When Ta2Mo in No. 123 is calculated with HISS, the density of states N(E) averaged over approximately EF ± 0.4 eV is 0.746 states/eV per atom.
We ran rVV10 on the point defect V_Hf[0] in HfZrAl4 in No. 216 (24-atom host supercell) and found that its density of states N(E) averaged over approximately EF ± 0.4 eV is 0.427 states/eV per atom.
When the point defect Co_Ni[0] in MoCoNi2 in No. 139 (36-atom host supercell) is calculated with r2SCAN+rVV10, the density of states N(E) averaged over approximately EF ± 0.4 eV is 1.102 states/eV per atom.
We ran r²SCAN on the point defect Co_Ga[0] (12-fold site) in Zr3Co2Ga4 in No. 174 (27-atom host supercell) (remark: doubtful: the cells may be in different spin or electronic states, so their differences needn't come from the stated change) and found that its density of states N(E) averaged over approximately EF ± 0.4 eV is 0.474 states/eV per atom.
When MgCu2SnTe4 in P-42m is calculated with rMS-RPBEl (remark: doubtful: the average over energy may be far from the value at the Fermi level itself, and can even change the other way), the density of states N(E) averaged over approximately EF ± 0.4 eV is 0.228 states/eV per atom.
When La3ScSn12 in No. 123 is calculated with DFT-LDA, the density of states N(E) averaged over approximately EF ± 0.4 eV is 0.586 states/eV per atom.
We ran GGA-PBEsol on CPb3 in Pmmn and found that its density of states N(E) averaged over approximately EF ± 0.4 eV is 0.453 states/eV per atom.
We ran r²SCAN on the point defect Au_Pt (next to 3 Pt and 9 Rh) in Rh7Pt5 in No. 12 (doped with 6.67% gold) and found that its density of states N(E) averaged over approximately EF ± 0.4 eV is 1.508 states/eV per atom.
We ran r²SCAN on a neutral Ir interstitial in BaPtIrGe2 in I-4m2 (25-atom cell) and found that its density of states N(E) averaged over approximately EF ± 0.4 eV is 0.334 states/eV per atom.
We ran r2SCAN+rVV10 on the point defect As_Si (next to 4 Co and 6 Si) in MoRuCoSi3 in No. 160 (site fraction 1/18) and found that its density of states N(E) averaged over approximately EF ± 0.4 eV is 0.325 states/eV per atom.
We ran HSE on Si5C in P2/m and found that its density of states N(E) averaged over approximately EF ± 0.4 eV is 0.052 states/eV per atom.
When the point defect Ge_Pt[0] (site 2 of 5) in Mg3Pt12Ge in No. 123 (32-atom host supercell) is calculated with HISS, the density of states N(E) averaged over approximately EF ± 0.4 eV is 0.445 states/eV per atom.
We ran GGA-PBEsol on Ir substituting for Pd in kotulskite (PdTe) in P63/mmc (1 in 16) and found that its density of states N(E) averaged over approximately EF ± 0.4 eV is 0.511 states/eV per atom.
When Ta3Nb2N5 in No. 187 is calculated with GGA-PBEsol, the density of states N(E) averaged over approximately EF ± 0.4 eV is 0.123 states/eV per atom, the GH is 245.6 GPa, the modulus of elasticity (Hill average) is 598.0 GPa, the second-order elastic constant C11 is 645.8 GPa, the second-order elastic constant C12 is 218.3 GPa and the second-order elastic constant C13 is 154.9 GPa.
We ran r²SCAN on the point defect V_Mn[0] (site 1 of 3) in Mn5Al in No. 65 (36-atom host supercell) (remark: doubtful) and found that its density of states N(E) averaged over approximately EF ± 0.4 eV is 0.864 states/eV per atom, its spin polarization around the Fermi energy is 5.87 %, its total spin magnetic moment of the cell is 18.8 μ_B and its maximum spin magnetic moment on a single atom is 3.250 μ_B.
We ran r²SCAN on the point defect Hf_Zr in ZrWN2 in No. 187 (site fraction 1/8) (remark: doubtful) and found that its density of states N(E) averaged over approximately EF ± 0.4 eV is 0.365 states/eV per atom.
When the point defect Cd_Nb in NbPt2 in No. 71 (site fraction 1/9) is calculated with GGA-PBEsol, the density of states N(E) averaged over approximately EF ± 0.4 eV is 0.609 states/eV per atom.
When a neutral Ir vacancy in Mg6Ir in Cmcm (42-atom cell) is calculated with GGA-PBEsol, the density of states N(E) averaged over approximately EF ± 0.4 eV is 0.439 states/eV per atom.
We ran HSE on Rh2MoO6 in No. 136 and found that its density of states N(E) averaged over approximately EF ± 0.4 eV is 0.046 states/eV per atom.
We ran r2SCAN+D3(BJ)-ATM on the point defect V_Nb[0] (site 2 of 4) in Nb15In in No. 221 (32-atom host supercell) and found that its density of states N(E) averaged over approximately EF ± 0.4 eV is 1.032 states/eV per atom.
When the point defect Al_Sc[0] in Sc3Co2Al4 in No. 174 (27-atom host supercell) is calculated with AM05, the density of states N(E) averaged over approximately EF ± 0.4 eV is 0.599 states/eV per atom, the spin polarization around the Fermi energy is -6.50 %, the total spin magnetic moment of the cell is 1.178 μ_B and the maximum spin magnetic moment on a single atom is 0.398 μ_B.
We ran r²SCAN on the point defect Hf_Zr in Zr2V3Ir in No. 194 (doped with 8.33% hafnium) and found that its density of states N(E) averaged over approximately EF ± 0.4 eV is 0.940 states/eV per atom.
When SnSi6C2Ge5 in No. 1 is calculated with HISS, the density of states N(E) averaged over approximately EF ± 0.4 eV is 0.059 states/eV per atom.
We ran MS1 on Hf3ZrSe6Te2 in P2/m and found that its density of states N(E) averaged over approximately EF ± 0.4 eV is 0.146 states/eV per atom.
When the point defect S_N (site 1 of 2) in In4N2PAs in No. 1 (site fraction 1/8) is calculated with OFR2, the density of states N(E) averaged over approximately EF ± 0.4 eV is 0.112 states/eV per atom.
We ran r2SCAN+SOC on the point defect Ga_Pd in PdCoO2 delafossite (site fraction 1/7) and found that its density of states N(E) averaged over approximately EF ± 0.4 eV is 0.178 states/eV per atom.
When RhPd7 in No. 225 is calculated with MVS, the density of states N(E) averaged over approximately EF ± 0.4 eV is 1.735 states/eV per atom.
We ran r²SCAN on Fe11Co5 in No. 123 and found that its density of states N(E) averaged over approximately EF ± 0.4 eV is 0.370 states/eV per atom, its spin polarization around the Fermi energy is -28.02 % and its maximum spin magnetic moment on a single atom is 2.916 μ_B.
When the point defect N_C in ScB2C in No. 51 (site fraction 1/8) is calculated with HSE, the density of states N(E) averaged over approximately EF ± 0.4 eV is 0.189 states/eV per atom.
When a neutral Te vacancy (site 3 of 5) in Zr2Pd3Te10 in P-1 (30-atom cell) is calculated with rev-vdW-DF2, the density of states N(E) averaged over approximately EF ± 0.4 eV is 0.432 states/eV per atom.
When the point defect S_P in Mo5B2P in No. 69 (site fraction 1/4) is calculated with HSE, the density of states N(E) averaged over approximately EF ± 0.4 eV is 0.489 states/eV per atom.
We ran DFT-LDA on SrInP in Pnma and found that its density of states N(E) averaged over approximately EF ± 0.4 eV is 0.220 states/eV per atom.